AlAs3Te6 (#8), gap: HSE06, wavelength: 2000, thickness: 500 | r²SCAN with independent particles and HSE06's gap, at long wavelengths | static refractive index in the independent-particle approximation 4.68 | independent-particle birefringence Δn in the long-wavelength limit 1.096
Zr10Rh9CuSn2Bi8 (#81), temperature: 900, bands: hse06, carriers: electrons, doping: 19 | perturbation theory (r²SCAN) | AMSET input high-frequency relative permittivity 18.3
Sc15Os5C19 (Cm) | r²SCAN+rVV10 | spin polarization P of the electric current (P < 0 for minority spin) 0.00 % | root mean square Fermi velocity 1.93 10⁵ m/s | lowest intraband plasma frequency over all polarization directions 1.05 eV | product of bulk resistivity and electron mean free path 40.4 10⁻¹⁶ Ω m² | product of bulk resistivity and mean free path along the most favourable axis 30.3 10⁻¹⁶ Ω m² | ρλ figure of merit along the least favorable axis 86.3 10⁻¹⁶ Ω m²
Ba4SrFeW2O12 (#12) | r²SCAN+U | B_0 112 GPa
YB12 (yttrium dodecaboride) (#225), (110) surface | r²SCAN | work function 3.58 eV; vs experiment: YB12 (Fm-3m): work function 4.59 eV (298 K)
Na5Ba4SrMg5Ga5Se20 (#82) | r²SCAN | magnetic moment 0.00 μ_B/atom
LiYMg18Se20 (P3m1) | HSE06 | theoretical minimum direct band gap 0.91 eV
Sr4Ca2Cd3Sb6 (Pm) | HSE06 | theoretical energy band gap 0.41 eV
Mo2IrB6 (Cmcm) | HSE06 | theoretical energy band gap 0.00 eV
Sn3As4 (P-43m) | r²SCAN+rVV10 | B_0 45 GPa
K2I4O11 (P1) | HSE06 | formation energy -0.54 eV/atom
CdBeS2 (#122), carriers: holes, per-atom: 0.1 | r²SCAN | r2SCAN superconducting transition temperature at a doping of 0.1 holes per atom 1.7 K | r2SCAN-based critical temperature for superconductivity in anisotropic theory under p-type doping of 0.1 holes per atom 2.2 K | r2SCAN electron-phonon coupling constant λ at a doping of 0.1 holes per atom 0.46 | logarithmic average frequency of the Eliashberg function α²F(ω) from r2SCAN with 0.1 doped holes per atom 22.2 meV
Fe3CoNi4 (#139) | r²SCAN | theoretical density 8.71 g/cm3 | energy above the lowest-energy combination of other phases 40 meV atom⁻¹ | crystal binding energy relative to isolated atoms 4.76 eV/atom | total density of states (TDOS) at E_F 0.44 per eV per atom
ZrIrSb (F-43m), carriers: holes | PBEsol, with HSE06's band energies | full-matrix-element hole mobility along the axis where it is largest 160 cm² V⁻¹ s⁻¹ | p-type weighted mobility μ_p(m_d*/m_0)^(3/2) 150 cm² V⁻¹ s⁻¹ | hole transport lifetime τ_tr 54 fs | magnitude of the Seebeck coefficient at a hole concentration of 10¹⁸ cm⁻³ in that model 450 uV/K | acoustic-phonon contribution to the hole resistivity, to the nearest 5% 10 % | hole density-of-states effective mass (HSE06 bands) 0.96 m_0
Mg4FeRh5 (P4/mmm), (110) surface | r²SCAN | surface formation energy 1.81 J/m²
Sc7Ti4N12 (P-1), (013) surface | GGA-PBEsol | work function 3.22 eV
Sn2Se3 (tin sesquiselenide) (#164) | r²SCAN, from the optical spectrum | intraband plasma energy ħω_p 3.15 eV
NbV2O6 (#7) | r²SCAN+U | mean atomic volume 10.7 Å³ per atom
Zn2HfMo4N8 (P2/m) | r²SCAN | mean atomic volume 10.4 Å³ per atom
PbSe4 (#4) | r²SCAN+rVV10 | formation energy -0.23 eV/atom
ZrSe2 (zirconium(IV) selenide) (#166) | r²SCAN+rVV10 | formation energy -1.56 eV/atom
Cs5CuNi2Al2O10 (P1) | r²SCAN+U | shear modulus μ 13 GPa | modulus of elasticity 34 GPa
MgBeC (#129) | HSE06 | theoretical minimum direct band gap 2.62 eV
LiGaGe2N4 (#121), temperature: 300 | r²SCAN | maximum directional lattice thermal conductivity at 300 K from the Boltzmann transport equation with r2SCAN 78.33 W m-1 K-1 | isotropic average of the lattice thermal conductivity tensor at 300 K without isotopic disorder (phonon Boltzmann equation, r2SCAN meta-GGA) 87.83 W m-1 K-1 | four-phonon scattering fraction for heat-carrying modes at 300 K from the Boltzmann transport equation with r2SCAN 1.6 % | phonon MFP at 50% of cumulative κ_L at 300 K from the Boltzmann transport equation with r2SCAN 234.5 nm | lattice thermal conductivity along the a axis at 300 K from the Boltzmann transport equation with r2SCAN 78.33 W m-1 K-1 | κ_ph(300 K) parallel to b from the Peierls–Boltzmann equation at the r²SCAN level 78.33 W m-1 K-1